Calculated properties

rhombohedral GeO3Sn in R3m, rhombohedral by r²SCAN → ΔEf -1.5 eV/atom
cinnabar CdTe in P3_121, trigonal, +1.2% shear deformation between [11-20] and [0001] by HSE12s → calculated band-gap energy 1.1 eV; vs measured: unstrained CdTe (β, F-43m): band gap = 1.44 eV (300 K)
PbLaAlS4 in P21/m by PET-MAD-S 1.6 (machine-learned potential) → ΔEf -1.5 eV/atom
monoclinic CdMnS2 in Cm, monoclinic, under biaxial strain of -0.5% in the (100) plane by HSE06 → calculated band-gap energy 2.7 eV; vs measured: unstrained Mn0.5Cd0.5S (alloy): optical gap = 2.24 eV (powder, direct-gap plot, (αhν)^2, diffuse reflectance Tauc plot)
orthorhombic Fe7Pt in Cmmm, orthorhombic, +2% (010) biaxial strain, out-of-plane dimension fixed by PBEsol → average nearest-neighbour interatomic distance 2.454 Å, minimum distance from Fe to its nearest neighbors 2.434 Å, d_max from Fe to its first coordination shell 3.030 Å
Pt2Ni in P-3m1 by vdW-DF2 → calculated band-gap energy 0.0 eV
triclinic C8H5ClN4 in P-1, triclinic, at 3 GPa by HISS → electron effective mass 1.19 mₑ
tetragonal CCaRu in P4/nmm, tetragonal, at 3 GPa by r²SCAN → calculated band-gap energy 0.0 eV
rhombohedral As2S2Se in R3m, rhombohedral by PET-OMAD-S+D3(BJ) (machine-learned potential) → elastic stiffness c44 33.30 GPa, VRH Poisson's ratio 0.270
Zr2W2N3 in C2/m by WC → calculated band-gap energy 0.0 eV
tetragonal AuK3Na2O2Te in P-4m2, tetragonal by r2SCAN+D3(BJ)-ATM → volume 26 Å³/atom
hexagonal Br3H4MnN in P6_3, hexagonal by PET-OMat-S (machine-learned potential) (remark: not the ground state) → elastic stiffness c44 2.28 GPa, VRH Poisson's ratio 0.251
tetragonal Co2GaNi in P4/mmm, tetragonal by r²SCAN → average DOS within approximately ±0.2 eV of the Fermi level 0.728 states/eV per atom, average Fermi velocity 2.383 10⁵ m/s, spin polarization near the Fermi level -55.94 %, largest local magnetic moment (spin contribution) 1.717 μ_B
trigonal S3Se5VW3 in P3m1, trigonal by rev-vdW-DF2 → net spin moment 0.1 Bohr magnetons per atom
trigonal Ni2Ru5Sn4 in P3m1, trigonal by r²SCAN → theoretical density 10.24 g/cc, average nearest-neighbour interatomic distance 2.608 Å, cell length a 4.361 Å, c-axis lattice parameter 10.80 Å, mean first-shell distance at the Sn site 2.785 Å
monoclinic C4H10Se in P2_1, monoclinic, at 2 GPa by rVV10 → cell length a 5.032 Å, unit cell dimension b 4.786 Å, c-axis lattice parameter 10.27 Å, theoretical density 1.861 g/cc, average nearest-neighbour interatomic distance 1.150 Å, minimum distance from Se to its nearest neighbors 1.490 Å
pyrite-type N2Si, under biaxial strain of -1.2% in the (001) plane by PBEsol → ΔE vs. the undeformed cell 5.856 meV per atom, half-trace of the in-plane stress tensor (compression negative) -10.75 GPa
In4P3Bi in I-42m by r2SCAN+D4 (remark: doubtful: it includes the strain energy of another functional's geometry) → ΔEf -0.2 eV/atom
MgHg3S2TeSe in Pm by r²SCAN → volume 28 Å³/atom
orthorhombic ordered Hf0.25Zr0.5Ti0.25O2 in C222, orthorhombic, under biaxial strain of -3% in the (010) plane by G0W0+BSE → EB of the lowest-lying direct exciton 0.727 eV, energy of the first bright exciton 4.716 eV, index of refraction at 589 nm (excitons included) 2.154
monoclinic ordered Cs2Cd0.5Zn0.5Sn in C2/m, monoclinic by TPSSh → calculated smallest valence-to-conduction band gap at the same k-point 0.870 eV
tetragonal ordered NiMoSi1.5Ge0.5 in P4mm, tetragonal by PBEsol → ΔEf -0.2 eV/atom
Ti2Ga in Cmcm, +3% shear strain between [001] and [100] by PBEsol → ΔE vs. the undeformed cell 3.760 meV per atom, σ_shear 2.475 GPa
tetragonal BrCs2I3Sn in I4mm, tetragonal by r²SCAN → ΔEf -1.4 eV/atom
HfAuF6 in Fm-3m by SOGGA → ΔEf -2.5 eV/atom
YIn4 in P21/m by r²SCAN (remark: without LO-TO splitting) → ω_max(Γ) 158 cm⁻¹
PtAg2Sn4 in C2/m by OFR2 → ΔEf -0.2 eV/atom
LiTiRhGe in F-43m by r²SCAN → bulk modulus K 155 GPa
monoclinic Co6PdPtSi4 in Pm, monoclinic by r²SCAN → ΔEf -0.4 eV/atom
MoSi3C4 in Fmm2, Amm2 order by MACE-MPA-0 (machine-learned potential) → modulus of rigidity (Hill average) 87.20 GPa, E_Hill 222.4 GPa, ω_max(Γ) of the simulation cell 680.9 cm⁻¹, energy relative to the Pmm2 ordering 81.83 meV per atom, VRH Poisson's ratio 0.275, longitudinal sound velocity vl (polycrystalline) 8.188 km/s
K2NiF4-type Ca2GeO4 by HSE06+BSE → index of refraction at 589 nm (excitons included) 2.021
CdScPdNi in F-43m by OFR2 → average DOS within approximately ±0.4 eV of the Fermi level 0.614 states/eV per atom